Crystal	System	Theory	Remark	Thermodynamic energy threshold E$_{thr}$ at 0 K [eV]
gas-phase dissociative ionization e⁻ + ScCl2(SMe) → ScCl(SMe)⁺ + Cl + 2 e⁻	-	B2GP-PLYP-D3(BJ)//ωB97X-D3(BJ)	not checked against measurements	11.78
ionizing collision of an electron with a free SiClBr$_2$ molecule producing SiClBr + Br⁺ + 2e	-	B2GP-PLYP-D3(BJ)//ωB97X-D3(BJ)	not checked against measurements	13.86
formation of the PdO⁺/Cl⁻ ion pair in electron collisions with free PdOCl molecules	-	r2SCAN-D4//ωB97X-D3(BJ)	not checked against measurements	8.69
the gas-phase dissociative ionization e⁻ + ZnHPh → ZnH + Ph⁺ + 2 e⁻	-	r2SCAN-D4//ωB97X-D3(BJ)	not checked against measurements	11.50
ionizing collision of an electron with a free AlH(SH) molecule producing Al(SH) + H⁺ + 2e	-	CCSD(T)//ωB97X-D3(BJ)	not checked against measurements	15.36
gas-phase dissociative electron attachment e⁻ + CaMe2 → CaMe⁻ + CH3	-	PBE0-D3(BJ)//ωB97X-D3(BJ)	not checked against measurements	1.16
gas-phase dissociative electron attachment e⁻ + 1-C6H12 → CH2CHCH2CH2CH2 + CH3⁻	parent molecule: 1-hexene	PBE0-D3(BJ)//ωB97X-D3(BJ)	not checked against measurements	3.75
gas-phase SiH$_3$⁺ formation via e⁻ + Sc(SiH$_3$)Cl$_2$ → ScCl$_2$ + SiH$_3$⁺ + 2e⁻	-	r2SCAN-D4//ωB97X-D3(BJ)	not checked against measurements	10.66
formation of the Rh(CO)$_4$⁺/H⁻ ion pair in electron collisions with free RhH(CO)$_4$ molecules	-	r2SCAN-D4//ωB97X-D3(BJ)	not checked against measurements	9.09
gas-phase dissociative ionization e⁻ + BH3(NHMe2) → BH3 + HNMe2⁺ + 2 e⁻	-	PBE0-D3(BJ)//ωB97X-D3(BJ)	not checked against measurements	9.63
ionizing collision of an electron with a free AsH$_2$I molecule producing AsH$_2$ + I⁺ + 2e	-	CCSD(T)//ωB97X-D3(BJ)	not checked against measurements	12.22
ion-pair production in the gas phase (e + TiCl(OH)$_3$ → TiCl(OH)$_2$⁺ + OH⁻ + e)	-	PBE0-D3(BJ)//ωB97X-D3(BJ)	not checked against measurements	10.69